LDA run on Sc8P3S4 (space group C2/m) finished: DOS within ~0.4 eV of EF = 0.430 states/eV per atom
r2SCAN run on La2P4Pt3Ru (space group No. 115), substitutional scandium impurity at the lanthanum site (ScLa), 1 of 8 replaced finished: DOS within ~0.4 eV of EF = 0.425 states/eV per atom